{"compound": "Si2CN4", "space_group": "Aea2", "system": "Li on C's site", "method": "HSE06", "remark": "this charge state isn't settled", "minimum Li–N interatomic distance in charge state +3 [angstrom]": 2.06, "off-center distance of the Li dopant, charge state +3 [angstrom]": 3.20, "minimum Li–N interatomic distance in charge state +2 [angstrom]": 2.12, "off-center distance of the Li dopant, charge state +2 [angstrom]": 2.79, "minimum Li–N interatomic distance in charge state +1 [angstrom]": 2.09, "off-center distance of the Li dopant, charge state +1 [angstrom]": 2.85}
{"compound": "YAl3N4", "space_group": "#8", "system": "Li incorporated on the Y sublattice (Li_{Y}), an ordered alloy", "method": "HSE06", "minimum Li–N interatomic distance in charge state +2 [angstrom]": 1.84, "off-center distance of the Li dopant, charge state +2 [angstrom]": 0.57, "minimum Li–N interatomic distance in charge state +1 [angstrom]": 1.89, "off-center distance of the Li dopant, charge state +1 [angstrom]": 0.48, "minimum Li–N interatomic distance in charge state 0 [angstrom]": 1.92, "off-center distance of the Li dopant, charge state 0 [angstrom]": 0.40}